DFT results

single gas-phase pair of neutral Ti and Rb atoms, lowest electronic state found, the interaction energy over the bare nuclei's repulsion / scalar-relativistic r²SCAN (remark: not checked against measurements) / screening function Φ(R = 0.25 Å): 0.185 / screening function Φ(R = 0.3 Å): 0.146 / screening function Φ(R = 0.35 Å): 0.118 / screening function Φ(R = 0.4 Å): 0.0928 / screening function Φ(R = 0.45 Å): 0.0737 / screening function Φ(R = 0.5 Å): 0.0597
gas-phase reaction Ge(NH2)2(NMe2)2 → Ge(NH2)2(NMe2) + NMe2 / CCSD(T)//PBE0-D3(BJ) (remark: not checked against measurements) / bond dissociation enthalpy (BDE) at 298 K: 320.1 kJ mol⁻¹
gaseous PH, name: phosphorus monohydride / ωB97X-D3(BJ) / P–H distance: 1.425 Å
substrate-free ZrO₂ film 6 cation layers thick, cut parallel to the (100) plane of the non-polar Pbcn crystal, indexed on a 5.0 × 5.6 × 5.2 Å cell, bare / r²SCAN on r²SCAN+rVV10 geometries (remark: not checked against measurements; the Pbcn crystal isn't quite a minimum; it may have no barrier to the lower form; only metastable) / surface energy per unit area (mean of both faces): 2.07 J/m² / excess energy over the monoclinic bulk crystal (space group P21/c): 752.0 meV per cation / absolute vacuum-level difference between the two surfaces: 0.03 eV